At the HSE06+D3(BJ) level, a tantalum substitutional on antimony (Ta_Sb) (5-fold site) in Sb2AsS2 (C2/m) (1 in 12) shows a substitutional energy of -0.1 eV. According to HSE06 hybrid DFT, a silver substitutional on magnesium (Ag_Mg) in BaCa2Mg2Sn2 (R-3m) (1 in 8) has a substitutional energy of -0.3 eV. At the DFT-LDA level, Os substituting for Re (site 2 of 3) in Cs4Re6Se13 (C2/c) (1 in 12) (remark: doubtful: it includes the strain energy of another functional's geometry) shows a substitutional energy of 1.3 eV. According to SG4, a hydrogen substitutional on lithium (H_Li) in ferroelectric LiNbO3 (R3c) (1 in 14) has a substitutional energy of 2.2 eV. At the PET-MAD-S 1.6 (machine-learned potential) level, a lead substitutional on thallium (Pb_Tl) in KTlTe5 (Cm) (1 in 4) shows a substitutional energy of 0.1 eV. At the DFT (PBEsol) level, a tantalum substitutional on tin (Ta_Sn) in rutile SnO2 (1 in 8) shows a substitutional energy of -3.0 eV. At the DFT (PBEsol) level, a germanium substitutional on silicon (Ge_Si) (5-fold site) in SrCuSi3 (I4mm) (1 in 27) shows a substitutional energy of 0.1 eV. According to HSE06 hybrid DFT, an antimony substitutional on nitrogen (Sb_N) (site 4 of 6) in AlB2N3 (Pm) (1 in 36) (remark: doubtful: it includes the strain energy of another functional's geometry) has a substitutional energy of 10.1 eV.